| crystal | symmetry | case | functional | remark | theoretical strength as a fraction of the modulus of elasticity E |
|---|---|---|---|---|---|
| ZrO₂ | P2₁/c | baddeleyite-type, a < b < c setting, β = 99°, fully relaxed uniaxial tension in the [001] direction | r2SCAN meta-GGA | this method missed its lab check; the functionals may not fail in the same way | 0.092 |